| crystal | space group | functional | remark | calculated electronic band gap [eV] |
|---|---|---|---|---|
| CuGaAsBr | I2_12_12_1 | PW91 | doubtful: the gap is so narrow that the bands may be crossed or inverted | 0.13 |
| CdZnF4 | Cmmm | DFT-LDA | - | 2.77 |